Simulation summary

Calculations on a Si vacancy with added 3 H near the interface of nitrided SiO2 on 4H-SiC(11-20) (2.2 Å deep in the 4H-SiC, measured from interface 1) with HISS (remark: one site in one model; the defect moves or rebonds away from this site; not checked against measurements) yield a binding energy (positive if bound) relative to 3 free H atoms (Fermi level at the VBM of 4H-SiC) of 9.78 eV.